- O vacancy near the a-Al2O3/ZnO(11-20) interface, 3-coordinated site (all Al) in amorphous Al2O3, 1.7 Å away from interface 1: HSE06 (remark: one site in one model; one charge is only metastable; this method missed its lab check) (+1/0) charge transition level above the VBM of ZnO 2.77 eV, E_c − E(+1/0), ZnO -0.25 eV, +1/0 trap level above the valence band edge of amorphous Al2O3 2.61 eV, depth of the (+1/0) defect level below the conduction band edge of amorphous Al2O3 2.83 eV